Simulation summary

According to DFT (PBEsol), Sc2InAl2N5 (R-3m, no. 166) has a m_e* of 0.53 m_0.
According to DFT (PBE), Si2GeN4 (P2_1/m, no. 11) (-2% [100] uniaxial strain) has a m_e* of 0.50 m_0.
According to DFT (PBE), TlGeI3 (Cmcm, no. 63) (remark: doubtful) has a m_e* of 0.33 m_0.
According to DFT-LDA, magnesium monosulfide (P6_3mc, no. 186) has a m_e* of 0.24 m_0.
At the DFT (PBE) level, YSc2Al2N5 (Cm, no. 8) shows a m_e* of 0.33 m_0.
At the LDA (VWN) level, Mo2S3Se (P3m1, no. 156) shows a m_e* of 0.66 m_0.
According to TPSS, RbNaH2 (P4/mmm) has a m_e* of 0.51 m_0.
According to r2SCAN meta-GGA, NaFeBr4 (P4/mmm, no. 123) (remark: doubtful) has a m_e* of 2.43 m_0.
At the RPBE level, HfWO5 (Pmn2_1, no. 31) (-1% [100] uniaxial strain) shows a m_e* of 0.81 m_0.
According to WC, Ba3SrNb2O9 (P6_3/mmc, no. 194) (at 2 GPa) has a m_e* of 1.48 m_0.
According to PBE+D3, Ga5Al3Se8 (P3m1, no. 156) (biaxially strained by +2% in the (0001) plane) has a m_e* of 0.12 m_0.
According to GFN1-xTB (tight binding), boron nitride (Fmm2, no. 42) (+1.2% [100] uniaxial strain) has a m_e* of 0.96 m_0.
At the DFT (PBE) level, Al2AsSb (R3m, no. 160) shows a m_e* of 0.08 m_0.
At the rev-vdW-DF2 level, Ge2ScSbTe5 (Cm, no. 8) (remark: doubtful: the gap is so narrow that the bands may be inverted) shows a m_e* of 0.08 m_0.
At the DFT (PBE) level, SnSi7C8 (P3m1, no. 156) (under +6.75% shear between [11-20] and [0001]) shows a m_e* of 0.45 m_0.
At the DFT (PBEsol) level, CaSrHf2O6 (P4/mmm, no. 123) shows a m_e* of 0.47 m_0.